Computed values

Task: estimate the HSE result for TaNb2Au6 (R-3m) (pressurized to 6 GPa).
Answer: lowest optical phonon at the zone centre (negative if imaginary) 52.08 cm⁻¹